Calculations on amorphous TeO2–Li2O–ZnO (65 mol% TeO2, 15 mol% Li2O, 20 mol% ZnO) with r2SCAN+rVV10 (remark: a learned potential made the glass; this method failed its lab check; its conductivities tend to be low) yield a Allen-Feldman thermal conductivity (100 K) of 0.296 W/(m K), a Allen-Feldman thermal conductivity (150 K) of 0.376 W/(m K), a Allen-Feldman thermal conductivity (200 K) of 0.432 W/(m K), a Allen-Feldman thermal conductivity (250 K) of 0.471 W/(m K), a Allen-Feldman thermal conductivity (400 K) of 0.533 W/(m K) and a Allen-Feldman thermal conductivity (500 K) of 0.553 W/(m K).